DFT results

Ca3Nb2TiO9 in P-3m1 was studied in r²SCAN, where its cell volume per atom equals 12.3 Å3/atom. Ca4Au4AsPBi2 in P3m1 was studied in SevenNet-0 (machine-learned potential), where its cell volume per atom equals 24.4 Å3/atom. Within r²SCAN, KTiCl3 in P63/mmc is found to have a cell volume per atom of 24.4 Å3/atom. Within r2SCAN+D3(BJ), SbS in F-43m is found to have a cell volume per atom of 31.3 Å3/atom.